Calculated properties

Q: What does DFT (r2SCAN) give for fcc Ni (ε_biax = +1.5% in the (110) plane, all other strains zero)?
A: The DOS within ~0.2 eV of EF is 1.446 states/eV per atom, the ⟨vF⟩ is 3.161 10⁵ m/s, the spin polarisation in the vicinity of the Fermi level is -80.69 % and the largest single-site spin moment (m_max) is 0.768 μ_B.
Measurements on unstrained Ni (fcc, Fm-3m) find an ordered moment of 0.6 μB (for Ni, 0 K, neutron diffraction).

Q: What does r2SCAN+SOC give for BaTiP2 (R-3m)?
A: The cell volume per atom is 23 A^3/atom.